First-principles data

formula	space group	case	theory	density of states within about 0.2 eV of the Fermi level [states/eV per atom]	energy relative to the unstrained cell [meV/atom]	mean in-plane stress, positive in tension [GPa]
PbGe3C2	P3m1	-2.25% isotropic strain within the (11-20) plane	MS0	0.095	11.42	-4.721